Task: estimate the r2SCAN meta-GGA result for Cu3Zn2S5 (R3m).
Answer: photon-energy span of the optically clear window above the lowest-lying plasmon mode 0.41 eV, hyperbolic bandwidth 0.12 eV, chroma 59, L* 45, a* 57 and b* 15

Task: estimate the r²SCAN+rVV10 result for Ca2YS3 (P-3m1).
Answer: photon-energy span of the optically clear window above the lowest-lying plasmon mode 1.84 eV, hyperbolic bandwidth 0.59 eV, chroma 35, L* 31, a* 34 and b* -6

Q: What does r²SCAN+rVV10 give for Sr3SbO (Pm-3m, cubic)?
A: The photon-energy span of the optically clear window above the lowest-lying plasmon mode is 0.79 eV, the hyperbolic bandwidth is 0.00 eV, the chroma is 33, the L* is 34, the a* is 12 and the b* is -31.

Q: What does r2SCAN meta-GGA give for Cu2In6O5Br5 (Pmmn)?
A: The photon-energy span of the optically clear window above the lowest-lying plasmon mode is 0.00 eV, the hyperbolic bandwidth is 0.73 eV, the chroma is 5, the L* is 43, the a* is -1 and the b* is 5.

Q: What does r2SCAN meta-GGA give for Li3Ge (P63/mcm)?
A: The photon-energy span of the optically clear window above the lowest-lying plasmon mode is 0.00 eV, the hyperbolic bandwidth is 0.15 eV, the chroma is 8, the L* is 87, the a* is -1 and the b* is 8.

Q: What does r2SCAN meta-GGA give for CaYHf2N4 (R-3m)?
A: The photon-energy span of the optically clear window above the lowest-lying plasmon mode is 0.97 eV, the hyperbolic bandwidth is 0.09 eV, the chroma is 31, the L* is 37, the a* is 19 and the b* is -24.

Q: What does r²SCAN+rVV10 give for Sr3NdGe4O12 (P4/mmm, tetragonal)?
A: The photon-energy span of the optically clear window above the lowest-lying plasmon mode is 4.36 eV, the hyperbolic bandwidth is 0.00 eV, the chroma is 21, the L* is 17, the a* is -4 and the b* is -21.

Task: estimate the r²SCAN+rVV10 result for Li15Mg9Pd11AgSn12 (P3m1, trigonal).
Answer: photon-energy span of the optically clear window above the lowest-lying plasmon mode 0.00 eV, chroma 42, L* 54, a* 37, b* -20 and smallest principal value of ħω_p 4.58 eV

Task: estimate the r2SCAN meta-GGA result for YCCl (C2/m).
Answer: photon-energy span of the optically clear window above the lowest-lying plasmon mode 0.03 eV, hyperbolic bandwidth 2.18 eV, chroma 17, L* 65, a* -2 and b* 17

Q: What does r²SCAN+rVV10 give for RbB4N4 (P-3m1)?
A: The photon-energy span of the optically clear window above the lowest-lying plasmon mode is 3.53 eV, the hyperbolic bandwidth is 0.53 eV, the chroma is 67, the L* is 57, the a* is -9 and the b* is 66.

Task: estimate the r2SCAN meta-GGA result for RbNaMgSb (P4/nmm).
Answer: photon-energy span of the optically clear window above the lowest-lying plasmon mode 0.64 eV, hyperbolic bandwidth 0.81 eV, chroma 17, L* 59, a* 16 and b* 6

Q: What does r2SCAN meta-GGA give for Y2HfN3 (C2/m, monoclinic)?
A: The photon-energy span of the optically clear window above the lowest-lying plasmon mode is 0.77 eV, the hyperbolic bandwidth is 0.00 eV, the chroma is 65, the L* is 42, the a* is 65 and the b* is -1.

Q: What does r2SCAN meta-GGA give for LiSc2Ag (F-43m)?
A: The photon-energy span of the optically clear window above the lowest-lying plasmon mode is 0.00 eV, the hyperbolic bandwidth is 0.00 eV, the chroma is 6, the L* is 81, the a* is 5 and the b* is 0.0.

Task: estimate the r²SCAN+rVV10 result for Ba6SrBi3F8 (P4mm, tetragonal).
Answer: photon-energy span of the optically clear window above the lowest-lying plasmon mode 1.39 eV, hyperbolic bandwidth 1.79 eV, chroma 52, L* 52, a* 45 and b* 26

Task: estimate the r2SCAN meta-GGA result for ordered Zr0.75Ti0.25N (R-3m, rhombohedral).
Answer: photon-energy span of the optically clear window above the lowest-lying plasmon mode 0.00 eV, hyperbolic bandwidth 0.00 eV, chroma 17, L* 94, a* -3 and b* 17

Task: estimate the r2SCAN meta-GGA result for LiZrSe2 (P-3m1, trigonal).
Answer: photon-energy span of the optically clear window above the lowest-lying plasmon mode 0.28 eV, hyperbolic bandwidth 0.89 eV, chroma 17, L* 62, a* -14 and b* 9